Computed values

At the GLLB-SC level, vacancy-ordered double perovskite Cs₂PtCl₆ [Fm-3m, no. 225] shows an electron effective mass of 1.03 m_0.
At the rVV10 level, Cu1 Ga1 Sb1 [I4mm, no. 107] shows a volume of 20.5 Å³/atom.